## ZrSn4S7Se3 (space group P3m1, no. 156), neutral S interstitial, 45-atom host supercell
DFT (LDA) results
theoretical maximum bandgap in the neighbourhood of the Fermi energy: 0.427 eV
theoretical gap between the highest occupied and lowest unoccupied levels: 0.427 eV

## AgS2 (space group P2/c, no. 13), neutral S vacancy (site 1 of 2), 24-atom host supercell
HSE12s results
theoretical maximum bandgap in the neighbourhood of the Fermi energy: 1.422 eV
theoretical gap between the highest occupied and lowest unoccupied levels: 0.283 eV

## Cu2ZnSnS4 (space group I-42m, no. 121), Re atom occupying a Cu lattice site, 1 out of 8
HISS results
remark: doubtful: the moment doesn't fit the electron count, so bands are partly filled on this k-mesh
theoretical maximum bandgap in the neighbourhood of the Fermi energy: 0.659 eV
theoretical gap between the highest occupied and lowest unoccupied levels: 0.000 eV
total magnetization of the cell: 1.25 μB
maximum site-projected spin moment: 0.425 μB

## NaAg2SbBr6 (space group R3)
hybrid DFT (HSE06) results
theoretical maximum bandgap in the neighbourhood of the Fermi energy: 3.374 eV
theoretical gap between the highest occupied and lowest unoccupied levels: 3.374 eV

## ZnInAlTe4 (space group I-4, no. 82), Pb atom occupying an Al lattice site, 1 out of 5
DFT (r2SCAN) results
theoretical maximum bandgap in the neighbourhood of the Fermi energy: 0.693 eV
theoretical gap between the highest occupied and lowest unoccupied levels: 0.292 eV

## Al6As5Sb (space group Pmm2, no. 25), neutral As-on-Sb antisite defect, 48-atom host supercell
HSE12 results
theoretical maximum bandgap in the neighbourhood of the Fermi energy: 1.995 eV
theoretical gap between the highest occupied and lowest unoccupied levels: 1.995 eV

## AlPS3Se (space group P1)
PBE0 results
theoretical maximum bandgap in the neighbourhood of the Fermi energy: 3.844 eV
theoretical gap between the highest occupied and lowest unoccupied levels: 3.844 eV

## In2MnZnF6 (space group Fm-3m, no. 225), Ga atom occupying a Mn lattice site, 1 out of 4
hybrid DFT (HSE06) results
remark: doubtful: the moment doesn't fit the electron count, so bands are partly filled on this k-mesh
theoretical maximum bandgap in the neighbourhood of the Fermi energy: 3.453 eV
theoretical gap between the highest occupied and lowest unoccupied levels: 0.000 eV
total magnetization of the cell: 14.75 μB
maximum site-projected spin moment: 4.637 μB

## CsClF2 (space group C2/m, no. 12), Br atom occupying a Cl lattice site, 1 out of 8
hybrid DFT (HSE06) results
theoretical maximum bandgap in the neighbourhood of the Fermi energy: 5.364 eV
theoretical gap between the highest occupied and lowest unoccupied levels: 5.364 eV

## Ga5AlSb6 (space group Pmm2)
hybrid DFT (HSE06) results
theoretical maximum bandgap in the neighbourhood of the Fermi energy: 0.937 eV
theoretical gap between the highest occupied and lowest unoccupied levels: 0.937 eV

## ordered ZnGe0.5Si0.5N2 (space group Pm, no. 6), neutral Si-on-Ge antisite defect, 32-atom host supercell
DSH results
theoretical maximum bandgap in the neighbourhood of the Fermi energy: 2.743 eV
theoretical gap between the highest occupied and lowest unoccupied levels: 2.743 eV

## HfPt2S6 (space group R-3, no. 148)
rVV10 results
theoretical maximum bandgap in the neighbourhood of the Fermi energy: 1.115 eV
theoretical gap between the highest occupied and lowest unoccupied levels: 1.115 eV

## stannite Cu2ZnSiTe4, C atom occupying a Si lattice site, 1 out of 5
DFT (r2SCAN) results
theoretical maximum bandgap in the neighbourhood of the Fermi energy: 0.340 eV
theoretical gap between the highest occupied and lowest unoccupied levels: 0.246 eV
measured: undoped Cu2ZnSiTe4 (tetragonal, I-42m): band gap = 1.47 eV

## Zn3Mo2O9 (space group P2_1/m, no. 11), Rh atom occupying a Zn lattice site (site 3 of 3), 1 out of 6
DFT (r2SCAN) results
theoretical maximum bandgap in the neighbourhood of the Fermi energy: 1.551 eV
theoretical gap between the highest occupied and lowest unoccupied levels: 1.551 eV

## β-Y2Si2O7 (space group C2/m)
evGW0@r²SCAN results
theoretical maximum bandgap in the neighbourhood of the Fermi energy: 7.268 eV
theoretical gap between the highest occupied and lowest unoccupied levels: 7.268 eV

## wurtzite-derived BeSiN2, Ga atom occupying a Si lattice site, 1 out of 16
DFT (LDA) results
theoretical maximum bandgap in the neighbourhood of the Fermi energy: 4.928 eV
theoretical gap between the highest occupied and lowest unoccupied levels: 0.000 eV

## ordered Sn0.25Ge0.75O2 (space group Pmmm, no. 47)
hybrid DFT (HSE06) results
theoretical maximum bandgap in the neighbourhood of the Fermi energy: 3.131 eV
theoretical gap between the highest occupied and lowest unoccupied levels: 3.131 eV

## MgAl2O4 spinel
DD-RSH-CAM results
theoretical maximum bandgap in the neighbourhood of the Fermi energy: 9.500 eV
theoretical gap between the highest occupied and lowest unoccupied levels: 9.500 eV

## ScBi2S4Br (space group C2/m, no. 12), neutral Bi vacancy, 48-atom host supercell
OFR2 results
theoretical maximum bandgap in the neighbourhood of the Fermi energy: 1.272 eV
theoretical gap between the highest occupied and lowest unoccupied levels: 0.371 eV

## AlBP2 (space group Pmn2_1, no. 31)
hybrid DFT (HSE06) results
theoretical maximum bandgap in the neighbourhood of the Fermi energy: 1.244 eV
theoretical gap between the highest occupied and lowest unoccupied levels: 1.244 eV

## SrPdBi2O6 (space group R3, no. 146), Ba atom occupying a Sr lattice site, 1 out of 4
RS-DDH results
remark: doubtful: the cells may differ in a second way, such as a distortion that only some of them made, so their differences needn't come from the stated change
theoretical maximum bandgap in the neighbourhood of the Fermi energy: 2.177 eV
theoretical gap between the highest occupied and lowest unoccupied levels: 2.177 eV

## In2Al6AsSb7 (space group P3m1)
hybrid DFT (HSE06) results
theoretical maximum bandgap in the neighbourhood of the Fermi energy: 0.613 eV
theoretical gap between the highest occupied and lowest unoccupied levels: 0.613 eV

## GeSiN2O (space group Cc, no. 9), Ga atom occupying a Si lattice site, dopant: Ga, 16.7%
PBE0 results
theoretical maximum bandgap in the neighbourhood of the Fermi energy: 4.632 eV
theoretical gap between the highest occupied and lowest unoccupied levels: 0.000 eV
total magnetization of the cell: 1 μB
maximum site-projected spin moment: 0.219 μB

## YScO3 (space group Pnma), La substituting for Y, 1 in 8
hybrid DFT (HSE06) results
theoretical maximum bandgap in the neighbourhood of the Fermi energy: 6.232 eV
theoretical gap between the highest occupied and lowest unoccupied levels: 6.232 eV
measured: YScO3 (amorphous): band gap = 6.0 eV (film)

## CsMg2Cd2As3 (space group P4mm, no. 99)
LAK results
theoretical maximum bandgap in the neighbourhood of the Fermi energy: 1.531 eV
theoretical gap between the highest occupied and lowest unoccupied levels: 1.531 eV

## Li2TeCl6 (space group P-31m, no. 162)
HSE12 results
theoretical maximum bandgap in the neighbourhood of the Fermi energy: 3.703 eV
theoretical gap between the highest occupied and lowest unoccupied levels: 3.703 eV

## In6AlN7 (space group R3m, no. 160), Ga atom occupying an Al lattice site, 1 out of 4
hybrid DFT (HSE06) results
theoretical maximum bandgap in the neighbourhood of the Fermi energy: 0.801 eV
theoretical gap between the highest occupied and lowest unoccupied levels: 0.801 eV

## SnS2 (space group I-42d, no. 122), Sb atom occupying a Sn lattice site, 1 out of 10
GW (G0W0@r²SCAN) results
theoretical maximum bandgap in the neighbourhood of the Fermi energy: 1.391 eV
theoretical gap between the highest occupied and lowest unoccupied levels: 1.234 eV
measured: undoped SnS2 (hexagonal, P-3m1): band gap = 2.3 eV

## CsMgH3 (space group R-3m, no. 166)
hybrid DFT (HSE06) results
theoretical maximum bandgap in the neighbourhood of the Fermi energy: 3.723 eV
theoretical gap between the highest occupied and lowest unoccupied levels: 3.723 eV

## YOCl (space group R-3m, no. 166)
HSE06+D3(BJ) results
theoretical maximum bandgap in the neighbourhood of the Fermi energy: 5.793 eV
theoretical gap between the highest occupied and lowest unoccupied levels: 5.793 eV

## TlAlI4 (space group P2_1/c, no. 14)
hybrid DFT (HSE06) results
theoretical maximum bandgap in the neighbourhood of the Fermi energy: 4.427 eV
theoretical gap between the highest occupied and lowest unoccupied levels: 4.427 eV

## ordered GeS0.375Se0.125Te0.5 (space group P1, no. 1), Ga atom occupying a Ge lattice site (site 2 of 8), 1 out of 16
hybrid DFT (HSE06) results
theoretical maximum bandgap in the neighbourhood of the Fermi energy: 0.291 eV
theoretical gap between the highest occupied and lowest unoccupied levels: 0.000 eV